First-principles data

Formula	Space group	System	Functional	Remark	Result	lab value
Y2C electride	-	-	r2SCAN+D4	-	density 4.57 g/cm³; energy above competing phases -63 meV/atom; states at Fermi level 0.41 per eV per atom	-
WIr	Pnma	(010) surface	r2SCAN	on (010), with the saddle 0.29 eV below the gas	barrier to splitting gaseous H2O in r2SCAN 0.00 eV	-
HgBeTe2	I-42d, no. 122	-	r2SCAN+rVV10	-	density 6.97 g/cm³; cohesive energy 2.71 eV/atom	-
ordered Li2Hf0.75Ti0.25N2	Pm, no. 6	-	HSE06	-	calculated band gap 2.56 eV	-
Hf8Cu5Pb2	P4/mmm	-	r2SCAN	-	bulk modulus 94 GPa	-
NiAs-type NiTe	P63/mmc, no. 194	-	r2SCAN	-	density 8.36 g/cm³; energy above competing phases 46 meV/atom; cohesive energy 3.61 eV/atom; states at Fermi level 0.62 per eV per atom	density 8.37 g/cm³ (NiAs type, powder, X-ray density), cohesive energy 660 kJ/mol (heats of formation)
HfTi2N3	Cmmm, no. 65	-	r2SCAN	-	volume 10.3 Å³/atom	-
In2SbS2	P-3m1, no. 164	-	r2SCAN+rVV10	-	net magnetic moment 0.00 μB/atom	-
Pr2NiSb2	I-42d, no. 122	(105) surface plane, no spin	r2SCAN+rVV10	-	work function 3.68 eV	-
BaLuHO2	P1	-	r2SCAN	-	density 7.26 g/cm³; cohesive energy 5.56 eV/atom	-
Ti6PdZn	Pm-3, no. 200	-	r2SCAN+rVV10	-	bulk modulus 130 GPa	-
BaCaCoN2	C2/m, no. 12	-	HSE06	-	calculated least direct gap 1.62 eV	-
Bi2MgO6	Pbcn, no. 60	-	r2SCAN	-	formation energy -1.33 eV/atom	-
Zn2SiSe4	I-4, no. 82	(103) surface plane	r2SCAN+rVV10	may be polar	surface energy 0.68 J/m2	-
NiZn3	P63cm, no. 185	-	r2SCAN	-	volume 13.4 Å³/atom	-
TlBa15W7TcO40	Cm	-	HSE06	-	calculated band gap with spin-orbit coupling 2.17 eV; density 7.22 g/cm³; energy above competing phases 18 meV/atom	-